Computed values

formula; symmetry; case; measured; functional; remark; result
ZrFeSi0.75P0.25; #62; substitutionally disordered alloy; -; r2SCAN meta-GGA; -; mean sizes of spin moments in atomic spheres (Fe) 2.37 μB
α-quartz SiO2; -; Hf-vacancy pair (Hf_Si–V_Si); -; r2SCAN meta-GGA; Hf_Si–v_Si can rearrange into a lower defect; binding energy (positive if they attract) (Hf_Si(0) + v_Si(0) → Hf_Si–v_Si(0)) 2.44 eV
HfTiAs2; #186; (10-11) surface, top layer As, then Ti and As; -; r2SCAN meta-GGA; -; work function 4.25 eV
Ti2AlN; #166; (0001) surface, top layer Ti, then N; -; r2SCAN meta-GGA; -; work function 4.74 eV
AgAlTeSe; #9; (11-1) surface, top layer Ag, then Se, from the bulk band edges; -; HSE06 hybrid DFT; -; ionization potential 5.84 eV
La3Al4Ge6; #164; (10-10) surface, top layer a half layer of La, then Al2Ge3; -; r2SCAN meta-GGA; -; work function 2.84 eV
BiSc6S4; #63; (130) surface, top layer a half layer of Bi, then Sc; -; r2SCAN meta-GGA; -; surface energy 0.69 J/m2
rhombohedral perovskite LaAlO3; -; Hf-vacancy pair (Hf_Al–V_O); -; r2SCAN meta-GGA; -; "binding energy (positive if they attract) (Hf_Al(+1) + v_O(+2) → Hf_Al–v_O(+3)) -0.98 eV; binding energy (positive if they attract) (Hf_Al(+1) + v_O(+1) → Hf_Al–v_O(+2)) -0.34 eV; binding energy (positive if they attract) (Hf_Al(+1) + v_O(0) → Hf_Al–v_O(+1)) 0.08 eV"
K2Mg2AsP; #99; H interstitial (H_i), at the defect's most favorable μ limit; -; r2SCAN+rVV10 with HSE06 band edges; further charges may be stable; formation energy with Fermi level in mid gap 1.47 eV
V0.75Ge0.25O2; #51; substitutionally disordered alloy; -; r2SCAN+U; -; mean sizes of spin moments in atomic spheres (V) 0.84 μB
BaHfSi3O9; #188; Ba vacancy (V_Ba), at the defect's most favorable μ limit; -; r2SCAN with HSE06 band edges; further charges may be stable; formation energy with Fermi level in mid gap 0.93 eV
4H-SiC; -; Be-for-Si substitution (Be_Si), Wyckoff 2b, x = 1/3, y = 2/3, z = 0.25, at the chemical potential limit most favourable to the defect; -; r2SCAN with HSE06 band edges; further charges may be stable; "formation energy with Fermi level at valence band top (charge -1) 4.52 eV; formation energy with Fermi level at valence band top (charge -2) 5.77 eV"
δ′-SrSiO3; P21/c; Al on Si's site, site 4e at 0.16 0.09 0.41, in the growth that favours it most; -; r2SCAN with HSE06 band edges; -; "formation energy with Fermi level at valence band top (charge +1) 1.16 eV; formation energy with Fermi level at valence band top (charge 0) 2.17 eV; formation energy with Fermi level at valence band top (charge -1) 3.43 eV"
SbPO4; #11; (101) surface, top layer O, then O and P, from the bulk band edges; -; HSE06 hybrid DFT; -; electron affinity 2.87 eV
β-Ca2SiO4; #14; -; density 3.31 g/cm³ (β (larnite), X-ray density); r2SCAN meta-GGA; -; "energy above hull 14 meV/atom; cohesive energy 6.20 eV/atom; density 3.33 g/cm³"
HoH2; Fm-3m; (100) surface, ending in half a plane of Ho over 2 H; -; r2SCAN meta-GGA; -; tensile surface stress averaged over directions 0.5 N/m